Simulation summary

Within DFT (LDA), ScRhCuAu (space group Pmmm) is found to have a calculated band gap of 0.00 eV.

BaSrGa₂Ge₂ (space group P4mm) was studied in HISS, where its density of states within about 0.2 eV of the Fermi level equals 0.264 states/eV per atom.

CdGeTeO₆ (space group P312) was studied in SevenNet-l3i5 (machine-learned potential), where its volume equals 12.6 Å³ per atom.

Ta2CrMn2Fe (space group C2/m) was studied in PET-OMat-S (machine-learned potential), where its energy of formation equals -0.21 eV per atom.

Ta₂PtPd (space group Cmmm) (+1.5% equibiaxial strain in (001)) was studied in DFT-r2SCAN, where its density of states within about 0.2 eV of the Fermi level equals 0.601 states/eV per atom, its mean Fermi velocity equals 5.661 10⁵ m/s and its mean in-plane stress, positive in tension equals 7.232 GPa.

Within DFT-PBEsol, CaGaAlSe₂S₂ (space group P2₁) (remark: doubtful) is found to have a mean electronic relative permittivity of 5.718 and a long-wavelength refractive index (mean over directions) of 2.391.

Within DFT-PBEsol, Rb2InBiI6 (space group R3) (at 3 GPa) (remark: without LO-TO splitting) is found to have a top optical phonon of 133 cm⁻¹.

Within DFT-r2SCAN, K₂NaLiZn₂Te₄ (space group C222) is found to have a highest zone-centre vibration of the computed cell of 340.8 cm⁻¹ and an energy of mixing from KLiZnTe2 and KNaZnTe2 in the I-4m2 structure of -0.601 meV/atom.

Within DFT-PBEsol, LiZnSn (space group F4̄3m) is found to have a volume of 18.7 Å³ per atom.

Within DFT-PBEsol, In₄NPAs₂ (space group R3m) (+1% uniaxial strain parallel to [11̄00]) (remark: without LO-TO splitting) is found to have a top optical phonon of 492 cm⁻¹.

SrScInO₄ (space group Cmc2₁) was studied in SevenNet-l3i5 (machine-learned potential), where its transverse speed of sound in a polycrystal equals 3.334 km/s and its elastic Debye temperature equals 465.5 K.

Within DFT-r2SCAN, Cd₃In₃P₃Se₂S (space group Cm) (at 0.5 GPa) (remark: without LO-TO splitting) is found to have a top optical phonon of 346 cm⁻¹.

Within WC, Pb₃HgSTe₃ (space group R3m) (remark: doubtful: it includes the strain energy of another functional's geometry) is found to have an energy of formation of -0.31 eV per atom.

VTaC (space group P2₁/m) (at the lattice parameters of TiTaC) was studied in optB88-vdW, where its density of states within about 0.2 eV of the Fermi level equals 0.489 states/eV per atom.

RbCd4P2As (space group R-3m) was studied in rev-vdW-DF2, where its volume equals 26.5 Å³ per atom.

AsF₄ (space group P1) (at 4.5 GPa) was studied in evGW0@r2SCAN, where its calculated smallest direct gap equals 8.939 eV.